Calculated properties

transition-state theory on PBEsol gives a single Os atom adsorbed on Rh(110) (remark: the same calculation in r2SCAN+rVV10 missed its lab check on barriers; functionals disagree on its spin) an adatom hop rate per path along the second-easiest diffusion direction at 25 °C of 8.1e-26 s⁻¹, an adatom hop rate per path along the second-easiest diffusion direction at 100 °C of 2.5e-18 s⁻¹, an adatom hop rate per path along the second-easiest diffusion direction at 250 °C of 8.7e-10 s⁻¹ and an adatom hop rate per path along the second-easiest diffusion direction at 400 °C of 4.7e-05 s⁻¹.